Simulation summary

Formula, Space group, System, Functional, Vacuum work function [eV]
CaIrSn, P-62m, "(10-10)-oriented surface, slab thickness = 18.6 Å", HSE06, 3.0